orthorhombic ZrNiSi2(001) surface in Cmcm, #63, 3.8 Å film by hybrid DFT (HSE06) → calculated bandgap 0.0 eV
monoclinic CoRhSb4 in Pc, #7 by optPBE-vdW → calculated bandgap 0.0 eV
tetragonal Pt5Al(101) surface in P4/mmm, #123, 10.8 Å film by MGGAC → calculated bandgap 0.0 eV
cubic CoAl12(001) surface in Im-3, #204, 3.7 Å film by PBEsol+DMFT → calculated bandgap 0.0 eV
triclinic Ca4GeTe3S2 in P1, #1 by r2SCANh → calculated bandgap 2.6 eV
Zr3N in R-3c by hybrid DFT (HSE06) → calculated bandgap 0.0 eV
tetragonal ZrIr2In(100) surface in I4/mmm, #139, 8.6 Å film by vdW-DF-C09 → calculated bandgap 0.0 eV
rhombohedral WPt5(10-10) surface in R32, #155, 4.2 Å film by hybrid DFT (HSE06) → calculated bandgap 0.0 eV